DFT results

1. In vacancy close to the interface between Al2O3 and the In-terminated InP(001) surface, 9.4 Å into the InP from interface 2, the lower cation-terminated (001) face of InP against Al2O3, at a site bonded to 4 P: HSE06 hybrid DFT (remark: one site in one model; the defect moves or rebonds away from this site; this method missed its lab check) (+1/-3) charge transition level above the VBM of InP 1.10 eV, EC − Et (+1/-3, InP) 0.23 eV, +1/-3 trap level above the valence band edge of amorphous Al2O3 2.32 eV, energy from the +1/-3 transition level up to the amorphous Al2O3 CBM 3.12 eV